First-principles data

We ran DFT (r2SCAN) on Se-substituted cubic BN (F-43m) ([Se] = 1.3×10²¹ cm⁻³, 1.56% of N sites) (periodic dopants in charge state q = 0, undoped lattice parameters from r2SCAN, w/o SOC) (remark: not checked against measurements) and found that its Fermi level position above the conduction band edge of the undoped host in the rigid-band approximation (RBA) at the same electron count is 0.480 eV and its rigid-band density of states at the Fermi level of the undoped host at the same electron concentration is 4.4e+21 per eV per cm³.
We ran LAK on r2SCAN geometries on I-doped wurtzite CdSe (P6₃mc) with I on 1.39% of the Se sites (2.4×10²⁰ cm⁻³) (ordered neutral dopants, r2SCAN+rVV10 lattice parameters of the pristine host, spin-orbit coupling neglected) (remark: not checked against measurements) and found that its E_F − E_C (undoped host with the same number of electrons in jellium) is 0.740 eV.
When InN (P63mc) with Sn on 6.25% of the In sites (2.0×10²¹ cm⁻³) (periodic array of neutral dopants, at the undoped r2SCAN lattice, no spin-orbit coupling) is calculated with TASK on r2SCAN geometries (remark: not checked against measurements), the Fermi level position above the conduction band edge of the undoped host in the rigid-band approximation (RBA) at the same electron count is 2.061 eV and the rigid-band density of states at the Fermi level of the undoped host at the same electron concentration is 2.7e+21 per eV per cm³.
When ZnTe (F-43m) with a substitutional aluminum concentration of 1.1×10²¹ cm⁻³ (6.25% of the zinc sublattice) (ordered neutral dopants, r2SCAN+rVV10 lattice parameters of the pristine host, spin-orbit coupling neglected) is calculated with HSE06 on r2SCAN geometries (remark: not checked against measurements), the Fermi level position above the conduction band edge of the undoped host in the rigid-band approximation (RBA) at the same electron count is 0.731 eV and the rigid-band density of states at the Fermi level of the undoped host at the same electron concentration is 7.1e+21 per eV per cm³.
When InGaZnO4 (R3m) with Tl on 6.25% of the Zn sites (7.7×10²⁰ cm⁻³) (crystal with Ga and Zn in separate layers, periodic array of neutral dopants, at the undoped r2SCAN lattice, no spin-orbit coupling) is calculated with DFT (r2SCAN) (remark: not checked against measurements), the E_F − E_C (undoped host with the same number of electrons in jellium) is 1.003 eV.
We ran HSE06 on r2SCAN geometries on P-4m2 InAlP2 doped with 6.8×10^20 cm^-3 Se on P sites (3.12% substitution) (ordered alloy, periodic dopants in charge state q = 0, undoped lattice parameters from r2SCAN, w/o SOC) (remark: not checked against measurements; the sampled k-points may miss some valleys) and found that its E_F − E_C (undoped host with the same number of electrons in jellium) is 0.309 eV.
When cubic In2O3 (space group Ia-3) in which F replaces 1.04% of the O atoms (4.8×10²⁰ cm⁻³) (periodic dopants in charge state q = 0, undoped lattice parameters from r2SCAN, w/o SOC) is calculated with LAK on r2SCAN geometries (remark: not checked against measurements), the Fermi level position with respect to the conduction band edge (E_F − E_c) is 0.810 eV.
When InAlP2 (P-4m2) with Se on 6.25% of the P sites (1.4×10²¹ cm⁻³) (ordered alloy, periodic array of neutral dopants, at the undoped r2SCAN lattice, no spin-orbit coupling) is calculated with HSE06 on r2SCAN geometries (remark: not checked against measurements; the sampled k-points may miss some valleys), the Fermi level position with respect to the conduction band edge (E_F − E_c) is 0.421 eV.
We ran TASK on r2SCAN geometries on Zn2SnO4 (P4122) with Sb on 12.5% of the Zn sites (3.1×10²¹ cm⁻³) (periodic array of neutral dopants, site beside 4 O, at the undoped r2SCAN lattice, site symmetry 2, no spin-orbit coupling) (remark: not checked against measurements) and found that its Fermi level position above the conduction band edge of the undoped host in the rigid-band approximation (RBA) at the same electron count is 1.801 eV and its rigid-band density of states at the Fermi level of the undoped host at the same electron concentration is 3.8e+21 per eV per cm³.
When MgZnO2 (Pmc21) with W on 3.12% of the Mg sites (6.6×10²⁰ cm⁻³) (ordered alloy, periodic array of neutral dopants, at the undoped r2SCAN lattice, site symmetry m, no spin-orbit coupling) is calculated with LAK on r2SCAN geometries (remark: not checked against measurements; another form is close in energy, and other methods may prefer it), the E_F − E_C (undoped host with the same number of electrons in jellium) is 0.741 eV.
We ran LAK on r2SCAN geometries on diamond (Fd-3m) with 0.781% of the C atoms replaced by As (1.4×10²¹ cm⁻³) (periodic dopants in charge state q = 0, undoped lattice parameters from r2SCAN, w/o SOC) (remark: not checked against measurements) and found that its E_F − E_C (undoped host with the same number of electrons in jellium) is 0.264 eV.